{"compound": "amorphous SiO2 with 4.1 OH per nm²", "system": "Mo atom (in a molecule with no bond to the surface; bonded to 6 C) of intact adsorbed Mo(CO)6, coverage 0.69 per nm²", "method": "r2SCAN ΔSCF on r2SCAN+rVV10 geometries", "remark": "not checked against measurements; one small patch, and a learned potential made the glass; the surface is metastable, as it has a lower form; less sure for a transition metal in a compound", "core-level Mo 3d5/2 binding-energy shift (relative to Mo bonded to 6 C in gaseous hexacarbonylmolybdenum) [eV]": -0.51, "initial-state part of the Mo 3d5/2 shift (relative to Mo bonded to 6 C in gaseous hexacarbonylmolybdenum) [eV]": 0.12, "final-state (screening) part of the Mo 3d5/2 shift (relative to Mo bonded to 6 C in gaseous hexacarbonylmolybdenum) [eV]": -0.63}
{"compound": "gaseous WSCl⁻", "system": "triplet, anion of: chlorosulfidotungsten", "method": "PBE0-D3(BJ)//ωB97X-D3(BJ)", "remark": "the singlet is spin-contaminated, so the true gap is probably about twice this; a ground state's spin is unsure", "triplet-to-singlet electronic energy change [eV]": 0.27}
{"compound": "the third transition state in the aqueous cleavage of the Si-O bond of Si(OSiH3)2F-OSiH3 (a cluster model of SiO2) by water (helped by H3PO4)", "system": "3 further explicit waters, etchant at 1 mol/L, associative path; at this point: H transfer", "method": "ωB97M-V/SMD//B3LYP-D4", "Wiberg bond order between the central Si and the leaving O": 0.44, "partial charge on the central Si from IAO population analysis [e]": 1.91, "net atomic charge of the leaving O from IAO population analysis [e]": -0.91}
{"compound": "amorphous InGaZnO4 quenched at 270 K/ps", "system": "Zn atom (neighbours O at 1.82, 1.87 and 1.99 Å; nearest metal Zn at 2.90 Å; 2.66 Å from the defect) at interstitial H (charge +1; as a hydroxyl; nearest metals Zn at 2.3 Å, In at 2.6 Å, Ga at 2.6 Å, Zn at 2.7 Å and In at 3.0 Å)", "method": "r2SCAN ΔSCF", "remark": "not checked against measurements; a learned potential made the glass; without the cell's charged background, about 0.2 eV higher per unit of positive charge", "Zn 2p binding energy relative to the average for zinc in the defect-free film [eV]": 0.47}
{"compound": "adsorbate-free Ru(0001)", "system": "surface Ru atom (bonded to 9 Ru, and to Cl and Sn of the adsorbate; level with the adsorbate-free surface's top heavy atom) beside reacted SnCl4 (split into Sn (on Ru) and 4 × Cl (on Ru)), adsorbed at a surface density of 0.99 × 10¹⁴ per cm²", "method": "RPBE ΔSCF on r2SCAN+rVV10 geometries", "remark": "its lab check passed, but had no case like this; other products may be lower", "binding energy Eb of the ruthenium 3d5/2 level with respect to the Fermi energy after calibration to one experimental line [eV]": 279.71, "Ru 3d5/2 BE shift from the substrate signal [eV]": -0.29}
{"compound": "gas-phase dissociation Ta(NtBu)(NEtMe)3 → Ta(NEtMe)3 + NtBu", "method": "PBE0-D3(BJ)//ωB97X-D3(BJ)", "remark": "not checked against measurements", "energy required to break the bond at T = 0 K [eV]": 6.19}
{"compound": "isolated Ru(ads) on biaxially strained Cu(100) (ε = −1.5%, compressive)", "method": "RPBE", "remark": "not checked against measurements", "hopping diffusion barrier E_hop along the lowest-barrier direction [eV]": 0.739, "exchange-mechanism migration barrier of the adatom at the surface [eV]": 0.741}
{"compound": "amorphous In-Zn oxide (In:Zn = 5:1)", "system": "O atom (bonded to 2 In and 1 Zn at 1.93 to 2.03 Å), defect-free, quenched sample 1", "method": "LAK on r2SCAN geometries", "remark": "such values missed their lab check; a learned potential made the glass", "C_Q (e²qQ/h) of ¹⁷O [MHz]": 4.79}
{"compound": "aqueous reaction of HF2⁻ and NH4⁺ with Si(OH)3-NHSiH3 (a model cluster for Si3N4) that breaks the Si–N bond", "system": "associative mechanism, 3 additional explicit waters, preformed etchant complex at 1 mol/L", "method": "ωB97M-V/SMD//B3LYP-D4", "remark": "this method missed its lab check", "Eel(product complex) − Eel(separated reactants) [kJ/mol]": -91.0}
{"compound": "anatase TiO2(101), initially without adsorbates, modified by swapping 7.8 O per square nanometre for 2 F apiece", "system": "reaction O(surface) + 2 HF(g) → 2 F(surface) + H2O(g), A = 1.16 nm² per surface cell", "method": "r2SCAN+rVV10", "remark": "not checked against measurements; a rebuilt layer, which a real surface needn't reach", "average reaction energy from zero to this coverage [eV]": -1.30, "average ΔE of reaction over the coverage range from 5.2 per nm² to the present coverage [eV]": -0.84}
{"compound": "fluorinated α-Al2O3(0001) (15.3 bridging F nm⁻²) after exchange of 1.5 O nm⁻² for 2 F apiece", "system": "removal of one surface atom as AlF3(g), A = 1.37 nm² per surface cell", "method": "RPBE//r2SCAN+rVV10", "remark": "not checked against measurements; a rebuilt layer, which a real surface needn't reach; an upper bound", "energy of removal at the most favourable site found, using surface ligands where any are needed [eV]": 1.90}
{"compound": "Σ13 (111) twist grain boundary in diamond-cubic Si", "method": "PBEsol", "remark": "not checked against measurements; the cut leaves faces that lie above the crystal's plain ones", "separation work [J m-2]": 2.66}
{"compound": "amorphous indium gallium oxide with an atomic In:Ga ratio of 3:1", "system": "In atom (bonded to 4 O; 3.44 Å from the defect) at an O vacancy holding one H (charge +1; as H on metal; the missing O was bonded to 3 In and 1 Ga; nearest metals Ga at 1.8 Å, In at 2.3 Å, In at 2.4 Å, In at 2.8 Å and In at 3.7 Å)", "method": "HSE06 on r2SCAN geometries", "remark": "such values missed their lab check, which had only other elements; a learned potential made the glass", "¹¹⁵In NMR quadrupolar coupling parameter C_Q [MHz]": -290}
{"compound": "an NbOI2-type monolayer of NbOBr2", "system": "at +2% biaxial strain, uniform polarization reversal at fixed lattice", "method": "LDA", "remark": "not checked against measurements", "switching barrier [meV per 8-atom cell]": 21.45}
{"compound": "rock-salt Al0.67Sc0.33N doped with 16.7 at.% In (cation basis)", "system": "zero stress, one Al24Sc16In8N48 special quasirandom structure (SQS)", "method": "PBEsol", "remark": "not checked against measurements", "lattice parameter a [Å]": 4.320}
{"compound": "intermediate in the aqueous cleavage of the Si-O bond of Si(CH3)3-OSiH3 (a cluster model of a low-k organosilicate) by acetic acid", "system": "3 further explicit waters, etchant at 1 mol/L, associative path; at this point: adduct", "method": "ωB97M-V/SMD//B3LYP-D4", "Wiberg bond order between the central Si and the leaving O": 0.42, "partial charge on the central Si from IAO population analysis [e]": 1.48, "net atomic charge of the leaving O from IAO population analysis [e]": -0.98}
{"compound": "TiN", "space_group": "Fm-3m", "system": "substitutional Pd on the Ti site at the maximum of the generalized stacking fault energy (GSFE) curve for 1/2[1-10] slip on the (110) plane", "method": "r2SCAN", "QTAIM charge of Pd in the site adjacent to the fault plane [e]": 0.27, "nearest-neighbor distance of Pd on the site nearest the fault plane [Å]": 2.007, "net atomic charge of Pd from Bader analysis, far from the fault [e]": 0.31, "Pd nearest-neighbour distance far from the fault plane [Å]": 2.02, "relaxation volume at a bulk-like site far from the fault plane [Å3]": 5.3}
{"compound": "Mo native oxide, modeled as a-MoO3 with 4.1 OH/nm²", "system": "reaction HfI4 → HfI3* + I*, lateral cell area 1.46 nm², under 10 Pa of gas", "method": "transition-state theory on r2SCAN+rVV10", "remark": "this method missed its lab check on sticking probabilities; a higher saddle may lie on the way; includes a rearrangement of the surface; no saddle was found; one patch of a glass that a learned potential made; the path is probably at a poor site; the product can fall back, so it assumes a further step that takes 1 s", "log₁₀ of the net reaction rate per surface site (s⁻¹) at 150 °C, side reactions ignored": -2.9, "log₁₀ of the net reaction rate per surface site (s⁻¹) at 250 °C, side reactions ignored": -2.7, "log₁₀ of the net reaction rate per surface site (s⁻¹) at 350 °C, side reactions ignored": -4.3, "log₁₀ of the net reaction rate per surface site (s⁻¹) at 450 °C, side reactions ignored": -5.6}
{"compound": "amorphous indium zinc oxide with an atomic In:Zn ratio of 1:3", "system": "In atom (bonded to 6 O; 3.66 Å from the defect) at an O vacancy (charge 0; the missing O was bonded to 1 In and 3 Zn; nearest metals Zn at 1.7 Å, Zn at 1.8 Å, In at 2.0 Å, Zn at 2.4 Å and In at 3.3 Å)", "method": "r2SCAN", "remark": "not checked against measurements; a learned potential made the glass; with the core hole its sign may differ", "ΔEB(In 1s, initial state) with respect to the pristine-film In average [eV]": -0.09, "initial-state In 1s core-level shift (CLS) from the same atom's binding energy in the pristine structure [eV]": 0.04}
{"compound": "SiO2 on the polar faces of 4H-SiC", "system": "Si atom (bonded to 3 O at 1.62 to 1.65 Å; 1.4 Å from the defect's centre; 4.6 Å into the amorphous SiO2 from the interface at the C face (000-1) of 4H-SiC) at an O vacancy (charge 0; 3.8 Å into the amorphous SiO2 from the interface at the C face (000-1) of 4H-SiC) in a stack", "method": "HSE06 ΔSCF", "remark": "atoms' shifts narrowly missed their lab check; one small model of the interface; the frozen core made Si's shifts 12% too large in test molecules", "Si 2p chemical shift relative to the same atom in the absence of the defect [eV]": -0.75}
{"compound": "isolated system of one neutral niobium atom and one neutral rhenium atom", "system": "spin treatment: unrestricted, state: lowest found", "method": "scalar-relativistic r2SCAN", "remark": "spin-contaminated, so the true ground state's may differ", "net number of unpaired spins at a separation of 0.8 Å": 0.00, "net number of unpaired spins at a separation of 0.9 Å": 0.00, "net number of unpaired spins at a separation of 1 Å": 0.00, "net number of unpaired spins at a separation of 1.1 Å": 0.00, "net number of unpaired spins at a separation of 1.2 Å": 0.00, "net number of unpaired spins at a separation of 1.3 Å": 0.00}
{"compound": "exchange reaction HfCl4(g) + SiH2Cl2(g) → HfHCl3(g) + SiHCl3(g)", "method": "ωB97X-D3(BJ)", "R_Hf–Cl (reacting bond in reactant 1) [Å]": 2.31, "Mayer bond index for the Hf-Cl bond that reacts in the first reactant": 1.17, "q(Hf) (Hirshfeld, reactant 1) [e]": 0.66, "second reactant's reacting Si–H bond length [Å]": 1.47, "Si-H Mayer BO (reacting bond, reactant 2)": 0.94, "net atomic charge of Si in the second reactant from Hirshfeld analysis [e]": 0.35}
{"compound": "gaseous TaCl(OMe)", "system": "name: chloro(methoxo)tantalum", "method": "ωB97M-V//ωB97X-D3(BJ)", "remark": "not checked against measurements; a ground state's spin is unsure", "negative-ion vertical detachment energy [eV]": 1.26}
{"compound": "unsupported 6-cation-layer HfO2 (100) slab cleaved from the monoclinic P21/c phase", "system": "surface loading of 3 H2O for every 27 Å² of each face", "method": "r2SCAN+rVV10", "remark": "the same calculation in HSE06 missed its lab check; some molecules are loosely bound and turn easily; sensitive to the arrangement of H; the k-mesh can miss a band edge", "ionisation energy I from bulk Ev at the face with higher E_vac [eV]": 7.74, "ionisation energy I from bulk Ev at the face with lower E_vac [eV]": 6.50}
{"compound": "gaseous SiEtF2", "system": "name: ethyldifluorosilicon", "method": "r2SCAN-D4//ωB97X-D3(BJ)", "remark": "this method's mean absolute error is over its lab check's limit", "EA (adiabatic) [eV]": 1.40}
{"compound": "reaction [CoCl2]2(g) + 2 SiH2Cl2(g) → Co2Si(s) + SiCl4(g) + 4 HCl(g)", "method": "optB88-vdW//rev-vdW-DF2", "remark": "this method missed its lab check, putting depositions too far uphill", "electronic energy change of the reaction, ΔE [eV]": -2.35, "free energy of reaction, ΔGr, at 200 °C and a partial pressure of 1 bar for each gas [eV]": -3.07, "free energy of reaction, ΔGr, at 300 °C and a partial pressure of 1 bar for each gas [eV]": -3.20, "free energy of reaction, ΔGr, at 400 °C and a partial pressure of 1 bar for each gas [eV]": -3.34}
{"compound": "Si2N2O", "system": "O recoil, sinoite structure, c < b < a, PKA bonded to 2 Si, 200-atom supercell, 0 K, recoil away from a neighbor about 3° off their bond axis, 29° from the direction to a bonded neighbor, 99° from the c axis, impact parameter 0.5 Å with the N atom 2.7 Å ahead, single trajectory, PKA energy 20.6 eV", "method": "r2SCAN molecular dynamics", "O–Si distance of closest approach in the simulation cell [Å]": 1.20, "closest approach between any two silicon atoms in the cell [Å]": 2.46}
{"compound": "free-standing (010) slab of polar orthorhombic (Pca21) Hf0.5Zr0.5O2 with 6 cation layers", "system": "polarization along c, alternating Hf and Zr planes, 2 O per 27 Å² cell on each surface replaced by 2 F each", "method": "LDA on r2SCAN+rVV10 geometries", "remark": "not checked against measurements; it may have no barrier to the lower form; only metastable", "surface energy (mean of both faces, relative to the crystal and free HF and H2O at 0 K) [J m-2]": -1.12, "relative energy (references: monoclinic P21/c bulk, free HF and free H2O, 0 K) [meV per cation]": -267.1, "reaction energy relative to the bare film per O replaced by 2 F, consuming HF and releasing H2O (negative if favorable) [eV]": -2.609, "absolute vacuum-level difference between the two surfaces [eV]": 0.01}
{"compound": "O-doped wurtzite AlN with O on 6.25% of anion sites and charge-compensating vacancies on 2.08% of cation sites", "system": "Al47N45O3 supercell, cell shape and volume relaxed to zero stress", "method": "PBEsol", "basal-plane static dielectric constant at fixed strain": 8.04, "κ33 (static, fixed strain)": 9.89}
{"compound": "gaseous AlEtCl", "system": "name: chloro(ethyl)aluminium", "method": "ωB97M-V//ωB97X-D3(BJ)", "energy change on structural relaxation of the cation after vertical ionization [eV]": -0.82, "energy change on structural relaxation of the anion after vertical electron attachment [eV]": -0.41}
{"compound": "wurtzite AlN", "space_group": "P63mc", "system": "As on Al's site", "method": "r2SCAN", "dNN(As–N) at q = 0 [Å]": 1.93, "off-centre displacement of the As atom at charge 0 [Å]": 0.02, "dNN(As–N) at q = -1 [Å]": 1.96, "off-centre displacement of the As atom at charge -1 [Å]": 0.37, "dNN(As–N) at q = -2 [Å]": 2.01, "off-centre displacement of the As atom at charge -2 [Å]": 0.54}
{"compound": "the gas-phase dissociative ionization e⁻ + NiCl2(PH3) → NiCl(PH3)⁺ + Cl + 2 e⁻", "method": "CCSD(T)//ωB97X-D3(BJ)", "remark": "not checked against measurements", "thermochemical reaction threshold ΔE(0 K) [eV]": 11.26}